First-principles data

| compound | symmetry | functional | remark | result |
|---|---|---|---|---|
| CaIrGaSn | Cmc21 | r2SCAN meta-GGA | - | calculated band gap with spin-orbit coupling 0.00 eV |
| Pd2AuF11 | Ibam | r2SCAN+rVV10 shifted to the HSE06 gap | - | calculated onset above band gap 0.02 eV; onset of direct absorption at 10 per μm 2.67 eV; direct absorption at 589 nm 0.00 per μm; efficiency of an ideal solar cell 0.5 μm thick by direct absorption 11.5 % |
| ZnGaAl2 | P4/mmm | r2SCAN meta-GGA | metallic, and in good metals electrons carry most of the heat | bulk over shear modulus 3.31; longitudinal sound speed 4.81 km/s; transverse sound speed 2.23 km/s; mean sound speed 2.51 km/s; Debye temperature 298 K; minimum lattice thermal conductivity 0.82 W/(m K) |
| SrIr4B4 | P42/n | r2SCAN meta-GGA | - | shear modulus 86.1 GPa; Young's modulus 230 GPa; Poisson ratio 0.33; density 12.8 g/cm³; hydrostatic bulk modulus 226 GPa; universal anisotropy index 0.32 |
| MnCrVS4 | Cm | r2SCAN meta-GGA | - | electrons per atom (filled shells, S 3p) 4.7; band centre from the Fermi level (filled shells, S 3p) -3.89 eV |
| AuSnAs2 | C2/m | r2SCAN meta-GGA | - | states at the Fermi level 0.28 per eV per atom |
| La2Rh4PtB4 | Fmmm | r2SCAN meta-GGA | - | electrons per atom (filled shells, Pt 5d) 8.7; band centre from the Fermi level (filled shells, Pt 5d) -4.68 eV; electrons per atom (filled shells, B 2p) 2.4; band centre from the Fermi level (filled shells, B 2p) -4.33 eV |
| TiAuAl | F-43m | r2SCAN shifted to the HSE06 gap | - | refractive index at long wavelengths 4.59; electronic permittivity 21.1; refractive index at 589 nm 5.08; onset of direct absorption at 1 per μm 1.24 eV; calculated onset above band gap 0.18 eV; onset of direct absorption at 10 per μm 1.47 eV |
| FeGeAsO | Pmc21 | r2SCAN meta-GGA | - | states at the Fermi level 0.041 per eV per atom |
| Ba2SrNpS6 | P21/c | r2SCAN+rVV10 | - | sizes of spin moments (with spin-orbit coupling, Np) 1.42 μB |
| CaCu8Zn3 | P3m1 | r2SCAN meta-GGA | - | mean Bader basin volume (Ca) 12.1 Å³; mean Bader basin volume (Cu) 13.7 Å³; mean Bader basin volume (Zn) 14.5 Å³ |
| Sc4ZrRh5 | P4/mmm | r2SCAN meta-GGA | - | formation energy -1.0 eV per atom |
| BaPd | Pnma | r2SCAN meta-GGA | - | states at the Fermi level 0.16 per eV per atom |
| Rb2Y2Te3S | P3m1 | r2SCAN shifted to the HSE06 gap + SOC | - | refractive index at long wavelengths 2.42; electronic permittivity 5.85; refractive index at 589 nm 2.71; birefringence at long wavelengths 0.126; birefringence at 589 nm 0.260; onset of direct absorption at 1 per μm 2.58 eV |
| Sc2CoIr | Fm-3m | r2SCAN meta-GGA | - | states at Fermi level with spin-orbit coupling 0.28 per eV per atom; cohesive energy with spin-orbit coupling 5.51 eV/atom |
| Ca7PoBr12 | R-3 | r2SCAN+rVV10 | - | energy above hull 34 meV/atom; cohesive energy 3.98 eV/atom; density 3.51 g/cm³; formation energy with spin-orbit coupling -2.182 eV/atom |
| BaMg3Rh2 | Cmcm | r2SCAN meta-GGA | - | mean Bader basin volume (Ba) 28.6 Å³; mean Bader basin volume (Mg) 9.1 Å³; mean Bader basin volume (Rh) 37.8 Å³ |
| Zr3PtC | Cmcm | r2SCAN meta-GGA | - | bulk modulus 164 GPa |
| MoFe4Ru | F-43m | r2SCAN meta-GGA | - | shear modulus 88.2 GPa; Young's modulus 230 GPa; Poisson ratio 0.30; density 9.23 g/cm³; hydrostatic bulk modulus 196 GPa; universal anisotropy index 0.25 |
| AgNi(SO4)2 | C2/m | r2SCAN+U shifted to the HSE06 gap | - | refractive index at 589 nm (along b) 1.47; refractive index at 589 nm (at 16° from a) 2.04; refractive index at 589 nm (at 20° from c) 2.67 |
| Nb4V2Zn3C3 | C2/c | r2SCAN meta-GGA | - | states at the Fermi level 0.37 per eV per atom |
| C16H11Cl2NOS | P-1 | r2SCAN+rVV10 | - | electrons per atom (filled shells, N 2p) 3.7; band centre from the valence band top (filled shells, N 2p) -6.10 eV; electrons per atom (filled shells, S 3p) 3.9; band centre from the valence band top (filled shells, S 3p) -3.02 eV; electrons per atom (filled shells, Cl 3p) 5.0; band centre from the valence band top (filled shells, Cl 3p) -3.56 eV |
| FrPb2Cl5 | I4/mcm | r2SCAN+rVV10 | - | electron density of states mass 1.7 m_e; effective density of conduction states at 300 K 5.4e+19 per cm³; distance to the next conduction band 0.00 eV; hole mass 3.1 m_e; hole density of states mass 11 m_e; effective density of valence states at 300 K 8.6e+20 per cm³ |
| BaCa2Ga2 | C2/m | r2SCAN meta-GGA | - | elastic constant (C44) 27.8 GPa; elastic constant (C55) 12.0 GPa; elastic constant (C66) 10.9 GPa; elastic constant (C15) -0.9 GPa; elastic constant (C25) -0.2 GPa; elastic constant (C35) 2.4 GPa |